Crystal, Symmetry, Case, Theory, Remark, Result
Al₂SbAs, "P4̄m2, no. 115", "Pdᵢ, chemically ordered alloy", r²SCAN+rVV10 with HSE06 band edges, a lower state may be missing; a further charge may be stable, maximum stable charge state 1 e; lowest stable charge state q 0.00 e
rhombohedral Bi₂Se₃, "R3̄m, no. 166", Arᵢ, r²SCAN+rVV10 with HSE06 band edges, the carriers may be the host's own; a charge may not be stable; a lower state may be missing; the guest may have taken a host atom's site; a further charge may be stable; this method missed its lab check, maximum stable charge state 2 e
ordered inverse spinel Zn₂SnO₄, "P4₁22, no. 91", W_{Sn}, DD-RSH-CAM, a further charge may be stable, maximum stable charge state 2 e; lowest stable charge state q 0.00 e
InAl₃P₄ (indium aluminum phosphide), "P4̄3m, no. 215", "C_{P}, chemically ordered alloy", HSE06, not checked against measurements, maximum stable charge state 0.00 e; lowest stable charge state q -1 e
rhombohedral AlF₃, -, Agᵢ, HSE06, a lower state may be missing; the carriers may be the host's own; a charge may not be stable; a further charge may be stable; this method missed its lab check, maximum stable charge state 2 e
Al₄Sb₃As, "P4̄3m, no. 215", "Cuᵢ, chemically ordered alloy", r²SCAN+rVV10 with HSE06 band edges, a lower state may be missing, maximum stable charge state 1 e; lowest stable charge state q 0.00 e
MgZn₇Se₈ (magnesium zinc selenide), "F4̄3m, no. 216", "Gd_{Zn}, alloy with ordered site occupancy, 4b crystallographic site with 4 adjacent selenium atoms, 2.47 Å away on average", r²SCAN with HSE06 band edges, this method missed its lab check, maximum stable charge state 1 e; lowest stable charge state q 0.00 e
HfZrO4, Cmmm, Ca on Hf's site, r²SCAN with HSE06 band edges, a further charge may be stable, maximum stable charge state 0.00 e; lowest stable charge state q -2 e
wurtzite CdSe, "P6₃mc, no. 186", Au_{Cd}, r²SCAN+rVV10 with HSE06 band edges, a further charge may be stable; this method missed its lab check, maximum stable charge state 0.00 e; lowest stable charge state q -1 e
MgZn₃Se₄ (magnesium zinc selenide), "P4̄3m, no. 215", "Pt_{Mg}, chemically ordered alloy", HSE06, -, maximum stable charge state 1 e
zinc blende AlP, "F4̄3m, no. 216", Pd_{Al}, HSE06, -, maximum stable charge state 1 e
stibnite (Sb₂S₃), -, Oᵢ, r²SCAN+rVV10 with HSE06 band edges, a lower state may be missing; a further charge may be stable, maximum stable charge state 4 e; lowest stable charge state q -2 e
Ga₃AlP₄ (gallium aluminum phosphide), "P4̄3m, no. 215", "Siᵢ, chemically ordered alloy", HSE06, a lower state may be missing; the guest may have taken a host atom's site; this method missed its lab check, maximum stable charge state 4 e
Bi₃SbTe₆, "R3̄m, no. 166", "Mnᵢ, chemically ordered alloy", r²SCAN+rVV10 with HSE06 band edges, a lower state may be missing; a further charge may be stable; this method missed its lab check, maximum stable charge state 2 e; lowest stable charge state q 1 e
rhombohedral perovskite LaAlO₃, -, Bi incorporated on the Al sublattice, r²SCAN with HSE06 band edges, a further charge may be stable, maximum stable charge state 2 e; lowest stable charge state q 0.00 e
ferroelectric LiNbO₃, "R3c, no. 161", Ir_{Nb}, r²SCAN with HSE06 band edges, a further charge may be stable, maximum stable charge state 4 e; lowest stable charge state q -2 e
InAl₃As₄ (indium aluminum arsenide), "P4̄3m, no. 215", "Cl_{As}, chemically ordered alloy", DD-RSH-CAM, -, maximum stable charge state 2 e; lowest stable charge state q 0.00 e
cubic O3SrTi, Pm-3m, K substitutional on Ti, r²SCAN with HSE06 band edges, a further charge may be stable, maximum stable charge state -1 e; lowest stable charge state q -3 e
2H-MoSe₂, -, Agᵢ, HSE06, a lower state may be missing; a further charge may be stable; this method missed its lab check, maximum stable charge state 1 e; lowest stable charge state q 0.00 e
zinc-blende CdS, F-43m, interstitial Au, DD-RSH-CAM, a lower state may be missing; this method missed its lab check, maximum stable charge state 1 e; lowest stable charge state q 0.00 e
wurtzite InN, -, Ag_{In}, DD-RSH-CAM, this method missed its lab check, maximum stable charge state 2 e; lowest stable charge state q 0.00 e
zinc blende ZnSe, -, I_{Se}, HSE06, a further charge may be stable; this method missed its lab check, maximum stable charge state 1 e; lowest stable charge state q 0.00 e
InAlP2, P-4m2, Re on In's site, DD-RSH-CAM, a charge may not be stable, maximum stable charge state 2 e
Ga₇AlAs₈ (gallium aluminum arsenide), "F4̄3m, no. 216", "Mo_{Ga}, ordered alloy, Wyckoff position 4a, coordinated by 4 As at an average distance of 2.46 Å", DD-RSH-CAM, -, maximum stable charge state 1 e; lowest stable charge state q -1 e